First-principles data

According to HSE06, Ho on Ag's site in Ag3Cu3P2S8 in P1 (site 1a at 0.48 0.3 0.49) (remark: further charges may be stable; 4f levels left out) has a (2+/0) charge transition level above the VBM of 1.21 eV, a (2+/0) charge transition level below the CBM of 1.12 eV, a (0/2-) charge transition level above the VBM of 2.18 eV and a (0/2-) charge transition level below the CBM of 0.16 eV.

At the r2SCAN with HSE06 band edges level, interstitial H in Ca3(BO3)2 in R-3c shows a (+/-) charge transition level above the VBM of 3.61 eV and a (+/-) charge transition level below the CBM of 3.15 eV.

At the r2SCAN with HSE06 band edges level, the Cr$_{\mathrm{Ga}}$ defect in Ga$_{2}$BaSi$_{2}$O$_{8}$ in C2/c (8f site at (0.13, 0.43, 0.89)) shows a (0/-) charge transition level above the VBM of 4.89 eV, a (0/-) charge transition level below the CBM of 1.11 eV, a (-/2-) charge transition level above the VBM of 5.72 eV and a (-/2-) charge transition level below the CBM of 0.28 eV.

At the r2SCAN with HSE06 band edges level, the V$_{\mathrm{Te}}$ defect in WBaTeO$_{5}$F$_{2}$ in P2$_{1}$/c (remark: further charges may be stable) shows a (3-/4-) charge transition level above the VBM of 2.85 eV and a (3-/4-) charge transition level below the CBM of 1.68 eV.

According to HSE06, Cl on S's site in perovskite BaZrS3 in Pnma (site 4c at 0.5 0.25 0.56) has a (+/0) charge transition level above the VBM of 1.81 eV and a (+/0) charge transition level below the CBM of 0.00 eV.

At the r2SCAN with HSE06 band edges level, the V$_{\mathrm{B}}$ defect in Sr$_{7}$ZrB$_{6}$O$_{18}$ in R$\bar{3}$ shows a (2+/+) charge transition level above the VBM of 0.65 eV, a (2+/+) charge transition level below the CBM of 5.21 eV, a (+/0) charge transition level above the VBM of 1.41 eV, a (+/0) charge transition level below the CBM of 4.46 eV, a (0/-) charge transition level above the VBM of 2.37 eV and a (0/-) charge transition level below the CBM of 3.50 eV.

At the DD-RSH-CAM level, the Sn$_{\mathrm{Ga}}$ defect in Ga$_{2}$MgSiAs$_{4}$ in I$\bar{4}$2m shows a (+/0) charge transition level above the VBM of 1.70 eV and a (+/0) charge transition level below the CBM of 0.01 eV.

According to HSE06, La on Hf's site next to Ta on Hf's site in HfO2 in Pca21 (remark: some electrons of La_Hf–Ta_Hf(-5) may be the host's own; La_Hf–Ta_Hf(-5) may not be converged; some electrons of La_Hf–Ta_Hf(-6) may be the host's own; La_Hf–Ta_Hf(-6) may not be converged) has a (5-/6-) charge transition level above the VBM of 5.80 eV and a (5-/6-) charge transition level below the CBM of 0.28 eV.

According to r2SCAN, the C$_{\mathrm{S}}$–Ta$_{\mathrm{W}}$ complex in 2H-tungsten disulfide has a (-/2-) charge transition level above the VBM of 0.90 eV.

According to HSE06, the Mg$_{\mathrm{Zr}}$–Nb$_{\mathrm{Zr}}$ complex in monoclinic zirconia in P2$_{1}$/c (remark: the host may rearrange around Mg_Zr–Nb_Zr(+1)) has a (+/-) charge transition level above the VBM of 1.15 eV and a (+/-) charge transition level below the CBM of 4.06 eV.

At the HSE06 level, the H$_{\mathrm{i}}$ defect in Sc$_{2}$KF$_{7}$ in Cmmm shows a (+/-) charge transition level above the VBM of 6.08 eV and a (+/-) charge transition level below the CBM of 2.26 eV.

At the r2SCAN+rVV10 with HSE06 band edges level, In vacancy in Ba4In2Te2Se5 in P4/mbm shows a (3+/+) charge transition level above the VBM of 0.12 eV, a (3+/+) charge transition level below the CBM of 2.54 eV, a (+/-) charge transition level above the VBM of 0.83 eV, a (+/-) charge transition level below the CBM of 1.83 eV, a (2-/3-) charge transition level above the VBM of 1.54 eV and a (2-/3-) charge transition level below the CBM of 1.12 eV.